DFT results

| Formula | Case | Theory | Remark | Result |
|---|---|---|---|---|
| the reaction O3* → O2* + O* on Rh(211) precovered with 5.6 Cl per nm² | 1.07 nm² cell | harmonic transition-state theory on optB88-vdW//rev-vdW-DF2 | the same calculation in rev-vdW-DF2 missed its lab check on clean surfaces' barriers; an adsorbed state may be short-lived; no saddle, as the path falls straight to the products; may be too fast, as any rise to the separated fragments isn't counted; a reactant or product has no intact minimum | log10 of the backward rate constant in s⁻¹ (300 °C, per site at unit coverages) 1.8 |
| Al(C2H5)2I(ads) → Al(C2H5)2(ads) + I(ads) on Al/Cu-terminated θ-CuAl2(101) | - | harmonic transition-state theory on RPBE//rev-vdW-DF2 | no saddle was found on the path | log10 of the backward rate constant in s⁻¹ (300 °C, per site at unit coverages) 13.1; log10 of the reaction probability per collision from the gas (300 °C) -0.1 |
| reaction Ru(C6H6)(chd)* + O* → Ru(cyclo[CCHCHCHCHCH])(chd)* + OH* on Ru(10-11) | chd: 1,3-cyclohexadiene | harmonic transition-state theory on RPBE//rev-vdW-DF2 | an adsorbate's ring lies on the surface, and has nearly left its metal | log10 of the backward rate constant in s⁻¹ (300 °C, per site at unit coverages) -11.9 |